Calculated properties

When tetragonal AgMnAuAsTe4 (space group I-4) is calculated with LAK, the net magnetization is 0.50 μ_B/atom. When CsCl-type UAs is calculated with PBEsol, the net magnetization is 1.32 μ_B/atom. When monoclinic CdMnSe2 (space group Cm) is calculated with PBEsol, the net magnetization is 0.00 μ_B/atom. We ran SCAN on trigonal Ba2MnO3 (space group P-3m1) (pressurized to 16 GPa) and found that its net magnetization is 0.83 μ_B/atom. We ran r2SCAN on MnAgIn2Te4 (space group I-42m) (+1.5% biaxial strain in the (001) plane) and found that its net magnetization is 0.53 μ_B/atom. When Ni (space group Fm-3m) (+1.5% biaxial strain in the (110) plane, other dimensions held) is calculated with PBEsol, the net magnetization is 0.62 μ_B/atom. In experiments on unstrained Ni (fcc, Fm-3m), the saturation moment per atom is 0.6 μB. We ran SCAN+rVV10 on K3FeO4 (space group I4/mmm) and found that its net magnetization is 0.62 μ_B/atom. We ran SOGGA11 on monoclinic Co6Cu (space group C2/m) and found that its net magnetization is 1.37 μ_B/atom. We ran PBEsol on orthorhombic Sc2Mn4SiGeC2 (space group Amm2) and found that its net magnetization is 0.44 μ_B/atom. We ran HSE06 on cubic TaRuPt4 (space group F-43m) and found that its net magnetization is 0.23 μ_B/atom. When Cu2Sb-type MnAlGe (-1.5% isotropic strain within the (001) plane) is calculated with LDA, the net magnetization is 0.68 μ_B/atom. When unstrained MnAlGe (Cu2Sb type, P4/nmm) is measured, the saturation moment per atom is 0.567 μB (spontaneous moment). When monoclinic Ti5Te6Se2 (space group C2/m) (in the Hf5Te6Se2 lattice) is calculated with HSE06 (remark: doubtful), the net magnetization is 0.15 μ_B/atom. We ran PBEsol on rhombohedral MnFeCoNi (space group R3m) (+4.5% isotropic strain within the (0001) plane) and found that its net magnetization is 0.96 μ_B/atom. Measurements on unstrained MnFeCoNi (fcc, Fm-3m) find a saturation moment per atom of 0.19 μB (as-cast, not at 0 K). When monoclinic TiMnTe4 (space group C2/m) (pressurized to 2 GPa) is calculated with MS1, the net magnetization is 0.56 μ_B/atom. We ran PBEsol on cubic Mn2Co21B6 (space group Fm-3m) (+1.5% equibiaxial strain in (001), other strain components zero) and found that its net magnetization is 0.91 μ_B/atom. We ran r²SCAN+rVV10 on trigonal MnTe2 (space group P-3m1) and found that its net magnetization is 1.05 μ_B/atom.